Calculated properties

According to DFT-r2SCAN, a (100)-oriented slab of rhodium monoarsenide (RhAs) (around 11 Å in thickness) has a work function of 5.0 eV.